DFT results

With r2SCAN+U, we obtain for monoclinic lanthanum iron gallium oxide (La2FeGaO6) in P21/c, No. 14 a net magnetic moment μ of 0.00 Bohr magnetons per atom. Calculations on spinel tricobalt tetraselenide in Fd-3m, No. 227 with r2SCAN meta-GGA yield a net magnetic moment μ of 0.00 Bohr magnetons per atom. With r2SCAN meta-GGA, we obtain for monoclinic Ca2Cu(PO4)2 in C2/m, No. 12 a net magnetic moment μ of 0.00 Bohr magnetons per atom. With r2SCAN meta-GGA, we obtain for orthorhombic barium iron nitride (BaFeN2) in Cmce, No. 64 a net magnetic moment μ of 0.00 Bohr magnetons per atom. Calculations on monoclinic lanthanum nickel oxide (La2Ni2O5) in C2/c, No. 15 with r2SCAN+U yield a net magnetic moment μ of 0.00 Bohr magnetons per atom. Calculations on Ga2V4O9 in C2/c with r2SCAN+U yield a net magnetic moment μ of 0.00 Bohr magnetons per atom. With r2SCAN+U, we obtain for monoclinic silver vanadium fluoride (AgVF5) in C2/c, No. 15 a net magnetic moment μ of 0.00 Bohr magnetons per atom. Calculations on monoclinic IrO(PO4) in C2/c, No. 15 with r2SCAN meta-GGA yield a net magnetic moment μ of 0.16 Bohr magnetons per atom.